Calculated properties

DFT-PBEsol gives Na4TeSeO6 (P3) (remark: doubtful: the cell and its end members may not have kept one structure) an energy of mixing from Na2TeO3 and Na2SeO3 in the P321 structure of 2.173 meV/atom.